First-principles data

formula  space group  method  nearest neighbours (B–B) [Å]  nearest neighbours (Y–B) [Å]
BY  #123  r2SCAN meta-GGA  1.81  2.60